DFT results

Calculations on an O atom (bonded to 3 In; 3.97 Å from the defect) at an O vacancy with one H 2.9 Å away (charge -1; as H on metal; the missing O was bonded to 1 In and 2 Ga; the metals nearest to the vacant site are Ga at 1.4 Å, Ga at 1.6 Å, In at 2.2 Å, Ga at 2.8 Å and Ga at 3.5 Å) in a-In–Ga–Zn–O with cation ratio In:Ga:Zn = 2:3:1 with HSE06 on r2SCAN geometries (remark: such values missed their lab check; a learned potential made the glass; metals trap two of the electrons, and in HSE06 such forms are almost never as stable as charge +1) yield a NQCC C_Q for ¹⁷O of 5.71 MHz.
With HSE06 on r2SCAN geometries, we obtain for an O atom (neighbours Zn at 1.91 Å (which has 4 O), Zn at 1.99 Å (4 O), Zn at 2.02 Å (5 O), Zn at 2.03 Å (4 O); 3.3 Å from the defect) at an O vacancy (charge 0; the missing O was bonded to 2 Ga and 1 Zn; nearest metals Ga at 1.3 Å, Ga at 1.5 Å, Zn at 2.6 Å, Zn at 3.1 Å and Zn at 3.1 Å) in amorphous Ga-Zn oxide (Ga:Zn = 1:5) (remark: such values missed their lab check; a learned potential made the glass) a NQCC C_Q for ¹⁷O of -1.81 MHz and an asymmetry parameter of the nuclear quadrupole interaction of 0.80.